Calculated properties

rocksalt MgSe in Fm-3m, #225 was studied in DFT-LDA (remark: doubtful), where its highest zone-centre vibration of the computed cell equals 221.8 cm⁻¹.
AlIn2GaAs4 in P-42m was studied in DFT (PBEsol), where its highest zone-centre vibration of the computed cell equals 335.3 cm⁻¹ and its energy of mixing from In3GaAs4 and Al3GaAs4 in the P-43m structure equals 7.309 meV/atom.
Within SevenNet-l3i5+D3(BJ) (machine-learned potential), AlGa3N4 in P-43m is found to have a highest zone-centre vibration of the computed cell of 716.9 cm⁻¹ and an energy of mixing from GaN and AlN in the F-43m structure of -4.843 meV/atom.
Mg$_{2}$SnSiN$_{4}$ in Pc, #7 was studied in r2SCAN meta-GGA, where its highest zone-centre vibration of the computed cell equals 844.7 cm⁻¹.
Mg$_{2}$SeS in P4/mmm, #123 was studied in DFT (PBE), where its highest zone-centre vibration of the computed cell equals 251.1 cm⁻¹ and its energy of mixing from MgS and MgSe in the Fm-3m structure equals 22.46 meV/atom.
Within PET-OMAD-S (machine-learned potential), K$_{2}$Au$_{8}$SnGe$_{3}$ in Fmm2, #42 is found to have a highest zone-centre vibration of the computed cell of 181.3 cm⁻¹.
Within PET-OMAD-S (machine-learned potential), clausthalite (PbSe) is found to have a highest zone-centre vibration of the computed cell of 74.36 cm⁻¹.
SnGeF4 in C2221 was studied in PET-MAD-S 1.6 (machine-learned potential), where its highest zone-centre vibration of the computed cell equals 484.6 cm⁻¹ and its energy of mixing from SnF2 and GeF2 in the P41212 structure equals 2.005 meV/atom.